Simulation summary

1. oxidation of the Si-Si bond of cluster-model SiGe, Si(OH)3-Si(SiH3)(GeH3)2, by the HO2⁻ ion in water, explicit solvation by 3 extra waters, 1 molar etchant, oxidation in more than one elementary step: B3LYP-D4/C-PCM (remark: this method missed its lab check) Gibbs energy rise at 25 °C (between the two points that set ωB97M-V's barrier) 40.3 kJ/mol